DFT results

Sn4Se3Te (R-3m) / HSE06 / computed bandgap 0.00 eV
InGa₂B₂Bi₅ (R3m, #160), in the InGa₂B₂Sb₅ lattice / HSE12s / computed bandgap 0.00 eV
Ag2HfBr6 (P-31m) / DD-r²SCANH / computed bandgap 4.43 eV
Nb₂Pd (Fmmm, #69), -1% (100) biaxial strain / HSE12s / computed bandgap 0.00 eV